compound & method & remark & common logarithm of an upper bound on the high-pressure-limit rate constant in s⁻¹ at 200 °C & common logarithm of an upper bound on the high-pressure-limit rate constant in s⁻¹ at 300 °C & common logarithm of an upper bound on the high-pressure-limit rate constant in s⁻¹ at 400 °C \\
\hline
gas-phase reaction AlMe2Et → AlMe2 + Et & a collision-limit estimate on ωB97M(2)//PBE0-D3(BJ) & not checked against measurements & -17.6 & -11.3 & -6.9 \\
gas-phase reaction Ag(OMe) → Ag + OMe & a collision-limit estimate on ωB97M(2)//PBE0-D3(BJ) & not checked against measurements & -3.4 & -0.1 & 2.2 \\